[r²SCAN+rVV10] amorphous SiO₂ surface with 4.1 OH groups per nm², band of the rock of CH3 bonded to N (mixed with the rock of CH3 bonded to C; the lower in wavenumber of 2 such; 3 modes per cell) at the reacting site before the step O-H* + (O)2Hf(NEtMe)2* → (O)3Hf(NEtMe)* + HNEtMe (earlier: Hf(NEtMe)4 binds at O-H and loses NEtMe as HNEtMe, then the grafted group loses NEtMe as HNEtMe to another O-H), supercell cross-section 1.5 nm² (remark: such values missed their lab check in r2SCAN+rVV10; one small patch, and a learned potential made the glass): min. harmonic freq. in the band = 1098 1/cm, position of the band's highest-lying mode in the harmonic approximation = 1120 1/cm